DFT results

unsupported 8-cation-layer HfO<sub>2</sub> (112) slab cleaved from the tetragonal P42/nmc phase, 3 O replaced with 3 NH per face per 36 Å² surface unit cell, indices based on a 3.6 × 3.6 × 5.2 Å unit cell; HSE06 on r²SCAN+rVV10 geometries (remark: this method missed its lab check; sensitive to the arrangement of H; the k-mesh can miss a band edge); ionization energy (IE) from the bulk VBM to the mean vacuum level of the two faces 6.12 eV
freestanding (100)-oriented ZrO<sub>2</sub> thin film 6 cation layers thick, cut from the ferroelectric orthorhombic Pca2_1 phase, biaxially strained by -1.5%, bare surfaces, polar axis [001]; r²SCAN+rVV10 (remark: the same calculation in HSE06 missed its lab check; the k-mesh can miss a band edge); ionization energy (IE) from the bulk VBM to the mean vacuum level of the two faces 7.89 eV
unsupported 6-cation-layer Hf<sub>0.5</sub>Zr<sub>0.5</sub>O<sub>2</sub> (101) slab cleaved from the tetragonal P42/nmc phase, indices based on a 3.6 × 3.6 × 5.2 Å unit cell, layered Hf/Zr ordering, 2 adsorbed H<sub>2</sub>O per face, 45 Å² surface cell; one-shot HSE06 on r²SCAN+rVV10 orbitals and geometries (remark: not checked against measurements; sensitive to the arrangement of H; the k-mesh can miss a band edge); ionisation energy I measured to the upper of the slab's two vacuum levels 7.86 eV; ionisation potential referenced to the lower of the two faces' vacuum levels 7.70 eV; E<sub>EA</sub> on the high-vacuum-level side of the film 1.72 eV; electron affinity relative to the lower of the film's two vacuum levels 1.56 eV; calculated band gap (counting any surface states) 6.14 eV